First-principles data

We ran r²SCAN on W_Ga with an additional F near the a-SiO2/a-InGaZnO4 interface, model 2 (2.5 Å into the amorphous InGaZnO4 from interface 1) (remark: one site in one model; includes a wider rearrangement of the stack; not checked against measurements) and found that its E_bind of F (isolated-atom reference, positive = stable against loss of the atom), same charge +2 with and without the atom is 5.21 eV, its dissociation energy for release of a free F atom, E_F = E_VBM of a-InGaZnO4 is 3.01 eV, its energy gain on capture of a free F atom (positive if bound), Fermi level at the centre of the a-InGaZnO4 gap is 3.77 eV and its binding energy with respect to atomic F (positive = exothermic binding) at E_F = E_C of amorphous InGaZnO4 is 4.52 eV.
When tin substituting for gallium together with added fluorine near the amorphous Al2O3/amorphous InGaZnO4 interface (0.6 Å into the amorphous InGaZnO4 from interface 1) is calculated with HISS (remark: one site in one model; not checked against measurements), the energy gain on capture of a free F atom (positive if bound), Fermi level at the centre of the a-InGaZnO4 gap is 1.18 eV and the binding energy with respect to atomic F (positive = exothermic binding) at E_F = E_C of amorphous InGaZnO4 is 2.96 eV.